Calculated properties

HSE06 on r2SCAN+rVV10 geometries predicts that w-AlN with 25% of the cation sites occupied by Mg and 25% by Zr (dopants in every other c-plane only) (stress-free, Al24Mg12Zr12N48 cell, lowest unconstrained path found for polarization reversal in 48 formula units) (remark: not checked against measurements) has a polarization switching barrier of 37.9 meV per formula unit.
DFT-PBEsol predicts that HfO2:(Ca,W) in the polar Pca2₁ phase, on 3.12% and 3.12% of cation sites respectively (stress-free, one quasi-random Hf30CaWO64 cell, uniform polarization reversal with the polar and spacer layers swapping roles) (remark: not checked against measurements; another path to the same state is lower) has a polarization switching barrier of 72.7 meV per formula unit.
r2SCAN+rVV10 predicts that Ga-doped wurtzite Zn0.67Mg0.33O with Ga on 4.17% of cation sites and charge-compensating vacancies on 2.08% of cation sites (stress-free, one quasi-random Zn29Mg16Ga2O48 cell, uniform polarization reversal through the layered hexagonal structure) (remark: not checked against measurements) has a polarization switching barrier of 37.7 meV per formula unit and a ΔE between final and initial polarization states, E_final − E_initial, with dopants kept on their original sites of -1.7 meV per formula unit.
DFT (LDA) predicts that lanthanum-substituted HfO2 in the ferroelectric o-phase (Pca21) with a cation doping level of 12.5%, a compensating vacancy concentration of 3.12% of O sites and sequential dopant filling of adjacent (001) cation layers (stress-free, Hf28La4O62 cell, lowest unconstrained path found for polarization reversal in 32 formula units) (remark: not checked against measurements; the polar phase is strongly distorted) has a polarization switching barrier of 100.8 meV per formula unit.
DFT-r2SCAN gives polar orthorhombic Hf0.5Zr0.5O2 (S.G. 29, Pca21), 1.56% O site vacancies, uncompensated ((111) film at -2% biaxial strain, one quasi-random Hf16Zr16O63 cell, uniform polarization reversal with oxygen crossing the cation planes, through Pbcm) (remark: not checked against measurements) a polarization switching barrier of 137.9 meV per formula unit, a ΔE between final and initial polarization states, E_final − E_initial, with dopants kept on their original sites of 3.2 meV per formula unit and a Ps along c (ΔP/2) of 65.8 μC/cm2.
r2SCAN+rVV10 gives polar orthorhombic Hf0.5Zr0.5O2 (space group 29) with cation-site Cr at 12.5% and compensating O vacancies on 3.12% of the O sublattice (stress-free, one quasi-random Hf14Zr14Cr4O62 cell, uniform polarization reversal with oxygen crossing the cation planes, through Pbcm) (remark: not checked against measurements) a polarization switching barrier of 179.8 meV per formula unit, a ΔE between final and initial polarization states, E_final − E_initial, with dopants kept on their original sites of 21.5 meV per formula unit and a Ps along c (ΔP/2) of 77.8 μC/cm2.
r2SCAN+rVV10 predicts that polar orthorhombic (Pca21) Hf0.5Zr0.5O2 with Ba on 3.12% of the cation sites and W on 3.12% of the cation sites (stress-free, one quasi-random Hf15Zr15BaWO64 cell, lowest unconstrained path found for polarization reversal in 32 formula units) (remark: not checked against measurements) has a polarization switching barrier of 31.2 meV per formula unit.
DFT-r2SCAN gives wurtzite AlN alloyed with Be and Ti at 16.7% and 16.7% of the cation sites, respectively (stress-free, one quasi-random Al32Be8Ti8N48 cell, uniform polarization reversal through the layered hexagonal structure) (remark: not checked against measurements) a polarization switching barrier of 145.4 meV per formula unit, a ΔE between final and initial polarization states, E_final − E_initial, with dopants kept on their original sites of -0.6 meV per formula unit and a Ps along c (ΔP/2) of 129.2 μC/cm2.
DFT (LDA) gives wurtzite AlN alloyed with Mg and Ti at 16.7% and 16.7% of the cation sites, respectively ((0001) film at +2% biaxial strain, one quasi-random Al32Mg8Ti8N48 cell, lowest unconstrained path found for polarization reversal in 48 formula units) (remark: not checked against measurements) a polarization switching barrier of 58.5 meV per formula unit.
HSE06 on r2SCAN+rVV10 geometries predicts that ZrO2:(La,W) in the polar Pca2₁ phase, on 6.25% and 3.12% of cation sites respectively (stress-free, one quasi-random Zr29La2WO64 cell, uniform polarization reversal with the polar and spacer layers swapping roles) (remark: not checked against measurements) has a polarization switching barrier of 25.2 meV per formula unit.
HSE06 on r2SCAN+rVV10 geometries gives anion-doped polar o-Hf0.5Zr0.5O2 with 3.12% of the anion sites occupied by N and 1.56% of the O sites vacant as charge compensation ((111) film at -2% biaxial strain, one quasi-random Hf16Zr16O61N2 cell, uniform polarization reversal with oxygen crossing the cation planes, through Pbcm) (remark: not checked against measurements) a polarization switching barrier of 181.2 meV per formula unit.
DFT (LDA) gives Hf0.5Zr0.5O2 in space group Pca2₁ (No. 29) ((101) film at -1% biaxial strain, one quasi-random Hf16Zr16O64 cell, uniform polarization reversal with oxygen crossing the cation planes, through Pbcm) (remark: not checked against measurements) a polarization switching barrier of 140.2 meV per formula unit and a Ps along c (ΔP/2) of 65.8 μC/cm2.
r2SCAN+rVV10 predicts that polar orthorhombic (Pca21) HfO2 with Gd on 12.5% of the cation sites and compensating vacancies on 3.12% of the O sites ((001) film at -2% biaxial strain, one quasi-random Hf28Gd4O62 cell, uniform polarization reversal through the tetragonal structure) (remark: not checked against measurements) has a polarization switching barrier of 46.6 meV per formula unit, a ΔE between final and initial polarization states, E_final − E_initial, with dopants kept on their original sites of 43.6 meV per formula unit and a Ps along c (ΔP/2) of 40.7 μC/cm2.
DFT-r2SCAN predicts that polar orthorhombic (Pca21) ZrO2 with Ca on 3.12% of the cation sites and Nb on 6.25% of the cation sites (stress-free, one quasi-random Zr29Nb2CaO64 cell, uniform polarization reversal with the polar and spacer layers swapping roles) (remark: not checked against measurements; another path to the same state is lower) has a polarization switching barrier of 67.3 meV per formula unit.
HSE06 on r2SCAN+rVV10 geometries gives wurtzite AlN alloyed with Zn and Zr at 8.33% and 8.33% of the cation sites, respectively ((0001) film at -2% biaxial strain, one quasi-random Al40Zn4Zr4N48 cell, uniform polarization reversal through the layered hexagonal structure) (remark: not checked against measurements) a polarization switching barrier of 498.1 meV per formula unit.
DFT (LDA) predicts that wurtzite AlN with Ca on 2.08% of the cation sites and O on 2.08% of the anion sites (stress-free, one quasi-random Al47CaN47O cell, lowest unconstrained path found for polarization reversal in 48 formula units) (remark: not checked against measurements) has a polarization switching barrier of 87.1 meV per formula unit.
DFT-PBEsol gives wurtzite AlN with Ca on 8.33% of the cation sites and Zr on 8.33% of the cation sites ((0001) film at +3% biaxial strain, one quasi-random Al40Ca4Zr4N48 cell, uniform polarization reversal through the layered hexagonal structure) (remark: not checked against measurements) a polarization switching barrier of 144.5 meV per formula unit, a ΔE between final and initial polarization states, E_final − E_initial, with dopants kept on their original sites of 8.4 meV per formula unit and a Ps along c (ΔP/2) of 103.0 μC/cm2.
r2SCAN+rVV10 predicts that wurtzite ZnO with In on 8.33% of the cation sites and compensating vacancies on 4.17% of the cation sites (stress-free, one quasi-random Zn42In4O48 cell, uniform polarization reversal through the layered hexagonal structure) (remark: not checked against measurements) has a polarization switching barrier of 67.4 meV per formula unit, a ΔE between final and initial polarization states, E_final − E_initial, with dopants kept on their original sites of -4.2 meV per formula unit and a Ps along c (ΔP/2) of 77.2 μC/cm2.
HSE06 on r2SCAN+rVV10 geometries predicts that HfO2:(Ca,Nb) in the polar Pca2₁ phase, on 3.12% and 6.25% of cation sites respectively (stress-free, one quasi-random Hf29Nb2CaO64 cell, uniform polarization reversal with oxygen crossing the cation planes, through Pbcm) (remark: not checked against measurements) has a polarization switching barrier of 187.6 meV per formula unit.
HSE06 on r2SCAN+rVV10 geometries gives layer-ordered wurtzite AlN with dopants filling adjoining basal planes in succession (Mg on 12.5% and Hf on 12.5% of all cation sites) (stress-free, Al36Mg6Hf6N48 cell, lowest unconstrained path found for polarization reversal in 48 formula units) (remark: not checked against measurements) a polarization switching barrier of 76.1 meV per formula unit.
DFT-r2SCAN gives wurtzite AlN alloyed with Zn and Hf at 8.33% and 8.33% of the cation sites, respectively ((0001) film at 0% biaxial strain, one quasi-random Al40Zn4Hf4N48 cell, uniform polarization reversal through the layered hexagonal structure) (remark: not checked against measurements) a polarization switching barrier of 363.1 meV per formula unit, a ΔE between final and initial polarization states, E_final − E_initial, with dopants kept on their original sites of 2.3 meV per formula unit and a Ps along c (ΔP/2) of 125.5 μC/cm2.
HSE06 on r2SCAN+rVV10 geometries predicts that polar orthorhombic HfO2 (space group 29) with cation-site Ca at 6.25% and compensating O vacancies on 3.12% of the O sublattice ((111) film at +2% biaxial strain, one quasi-random Hf30Ca2O62 cell, uniform polarization reversal through the tetragonal structure) (remark: not checked against measurements; the tetragonal structure is distorted) has a polarization switching barrier of 38.0 meV per formula unit.
HSE06 on r2SCAN+rVV10 geometries gives polar orthorhombic (Pca21) ZrO2 with Be on 3.12% of the cation sites and compensating vacancies on 1.56% of the O sites ((001) film at -2% biaxial strain, one quasi-random Zr31BeO63 cell, uniform polarization reversal with oxygen crossing the cation planes, through Pbcm) (remark: not checked against measurements) a polarization switching barrier of 150.2 meV per formula unit.
DFT-PBEsol predicts that wurtzite AlN alloyed with Mg and Zr at 16.7% and 16.7% of the cation sites, respectively ((0001) film at +1% biaxial strain, one quasi-random Al32Mg8Zr8N48 cell, uniform polarization reversal through the layered hexagonal structure) (remark: not checked against measurements) has a polarization switching barrier of 160.5 meV per formula unit, a ΔE between final and initial polarization states, E_final − E_initial, with dopants kept on their original sites of -6.2 meV per formula unit and a Ps along c (ΔP/2) of 106.5 μC/cm2.